Formula  Space group  Method  Calculated electronic band gap [eV]
rhombohedral CdPb$_4$STe$_4$  R$\bar{3}$m, No. 166  CAM-B3LYP  3.03